Computed values

DFT-HSE06 predicts that a Pt interstitial in Al7N8Sc (Cm) (atomically ordered alloy) (remark: a lower state may be missing; not converged with the cell's size; spin-orbit coupling matters here, and is left out; less sure for a partly filled d or f shell; the host's gap may be too narrow; this method missed its lab check) has a trap level Et − Ev (0/+1) of 1.38 eV, a trap depth Ec − Et (0/+1) of 3.97 eV, a trap level Et − Ev (-2/0) of 5.03 eV and a trap depth Ec − Et (-2/0) of 0.32 eV.